DFT results

a-InGaZnO4 obtained at a quenching rate of 3 K ps⁻¹, O atom (bonded to 1 In, 1 Ga and 2 Zn at 1.88 to 2.23 Å), quenched structure 1, no defects
functional: DFT (r2SCAN)
remark: such values missed their lab check; a learned potential made the glass
quadrupole coupling C_Q of ¹⁷O: -2.29 MHz
field-gradient asymmetry η: 0.40

amorphous In-Ga-Zn-O (In:Ga:Zn = 1:1:2), O atom (of a hydroxyl; neighbours Zn at 2.05 Å (which has 5 O), In at 2.24 Å (6 O), Zn at 2.24 Å (4 O); H at 0.972 Å; 0.97 Å from the defect) at interstitial H (charge -1; as a hydroxyl; nearest metals Zn at 2.5 Å, In at 2.6 Å, Zn at 2.6 Å, Zn at 2.9 Å and Zn at 3.0 Å)
functional: LAK on r2SCAN geometries
remark: such values missed their lab check; a learned potential made the glass; it may ionize in a larger cell; metals trap two of the electrons, and in HSE06 such forms are almost never as stable as charge +1; includes a lasting rearrangement of the glass
quadrupole coupling C_Q of ¹⁷O: -6.15 MHz
field-gradient asymmetry η: 0.16

amorphous In-Ga-Zn-O (In:Ga:Zn = 3:1:2), O atom (bonded to 2 In and 2 Zn; 2.83 Å from the defect) at an O vacancy holding one H (charge +1; as H on metal; the missing O was bonded to 3 In; nearest metals In at 2.1 Å, In at 2.2 Å, In at 2.6 Å, Zn at 3.3 Å and Zn at 3.5 Å)
functional: HSE06 on r2SCAN geometries
remark: such values missed their lab check; a learned potential made the glass
quadrupole coupling C_Q of ¹⁷O: -2.73 MHz

amorphous In-Ga-Zn oxide (In:Ga:Zn = 5:1:6), O atom (bonded to 1 Ga and 3 Zn; 3.86 Å from the defect) at interstitial H (charge +1; as a hydroxyl; nearest metals Zn at 2.5 Å, In at 2.5 Å, Ga at 2.6 Å, Zn at 2.7 Å and Zn at 3.0 Å)
functional: HSE06 on r2SCAN geometries
remark: such values missed their lab check; a learned potential made the glass; includes a lasting rearrangement of the glass
quadrupole coupling C_Q of ¹⁷O: -2.86 MHz

a-InZnO (In:Zn = 5:1), O atom (bonded to 3 In and 1 Zn; 3.17 Å from the defect) at an O vacancy holding one H (charge +1; as H on metal; the missing O was bonded to 4 In; nearest metals In at 2.0 Å, In at 2.2 Å, In at 2.8 Å, In at 3.0 Å and In at 3.6 Å)
functional: DFT (r2SCAN)
remark: such values missed their lab check; a learned potential made the glass; the sign means little, as η is near 1
quadrupole coupling C_Q of ¹⁷O: 3.93 MHz
field-gradient asymmetry η: 0.95

amorphous In-Ga-Zn-O (In:Ga:Zn = 1:3:2), O atom (bonded to 2 Ga and 1 Zn; 2.91 Å from the defect) at an O vacancy holding two H (charge 0; as two H on metals; the missing O was bonded to 2 In and 1 Ga; nearest metals In at 1.8 Å, Ga at 1.8 Å, In at 2.3 Å, Ga at 3.1 Å and Ga at 3.2 Å)
functional: DFT (r2SCAN)
remark: such values missed their lab check; a learned potential made the glass
quadrupole coupling C_Q of ¹⁷O: -4.14 MHz
field-gradient asymmetry η: 0.53

a-InGaO (In:Ga = 3:1), O atom (of a hydroxyl; neighbours Ga at 2.12 Å (which has 5 O), In at 2.23 Å (5 O), In at 2.25 Å (5 O); H at 0.989 Å; 0.99 Å from the defect) at interstitial H (charge +1; as a hydroxyl; nearest metals In at 2.4 Å, Ga at 2.6 Å, In at 2.7 Å, In at 2.9 Å and Ga at 3.2 Å)
functional: LAK on r2SCAN geometries
remark: such values missed their lab check; a learned potential made the glass
quadrupole coupling C_Q of ¹⁷O: -4.54 MHz
field-gradient asymmetry η: 0.38

amorphous In-Ga-Zn-O (In:Ga:Zn = 3:1:1), O atom (bonded to 3 In and 1 Ga; 2.91 Å from the defect) at interstitial H (charge -1; as a hydroxyl; nearest metals In at 2.4 Å, In at 2.5 Å, In at 2.9 Å, Ga at 2.9 Å and Ga at 3.3 Å)
functional: HSE06 on r2SCAN geometries
remark: such values missed their lab check; a learned potential made the glass; metals trap two of the electrons, and in HSE06 such forms are almost never as stable as charge +1
quadrupole coupling C_Q of ¹⁷O: -3.27 MHz

amorphous In-Ga-Zn-O (In:Ga:Zn = 1:3:6), O atom (bonded to 1 Ga and 1 Zn; to 1 Ga and 2 Zn without the defect; 1.53 Å from the defect) at interstitial H (charge +1; as a hydroxyl; nearest metals Zn at 2.5 Å, Zn at 2.7 Å, In at 2.7 Å, Zn at 2.7 Å and Ga at 2.8 Å)
functional: LAK on r2SCAN geometries
remark: such values missed their lab check; a learned potential made the glass; includes a lasting rearrangement of the glass; the sign means little, as η is near 1
quadrupole coupling C_Q of ¹⁷O: 3.89 MHz

amorphous In-Ga-Zn oxide (In:Ga:Zn = 2:2:1), O atom (bonded to 3 Ga; 2.34 Å from the defect) at interstitial H (charge -1; as a hydroxyl; nearest metals Zn at 2.5 Å, Ga at 2.5 Å, In at 2.7 Å, Ga at 2.8 Å and Ga at 2.8 Å)
functional: HSE06 on r2SCAN geometries
remark: such values missed their lab check; a learned potential made the glass; metals trap two of the electrons, and in HSE06 such forms are almost never as stable as charge +1
quadrupole coupling C_Q of ¹⁷O: 5.97 MHz

amorphous In-Ga-Zn-O (In:Ga:Zn = 2:3:1), O atom (bonded to 1 In, 1 Ga and 2 Zn; 3.74 Å from the defect) at an O vacancy holding two H (charge 0; as two H on metals; the missing O was bonded to 1 In and 2 Ga; nearest metals Ga at 1.8 Å, In at 2.1 Å, Ga at 2.5 Å, Zn at 3.3 Å and Ga at 3.4 Å)
functional: DFT (r2SCAN)
remark: such values missed their lab check; a learned potential made the glass
quadrupole coupling C_Q of ¹⁷O: 2.56 MHz
field-gradient asymmetry η: 0.70

a-InZnO (In:Zn = 2:1), O atom (bonded to 1 In and 3 Zn at 1.93 to 2.45 Å), quenched structure 1, no defects
functional: r2SCAN with semicore states
remark: such values missed their lab check; a learned potential made the glass
quadrupole coupling C_Q of ¹⁷O: -1.54 MHz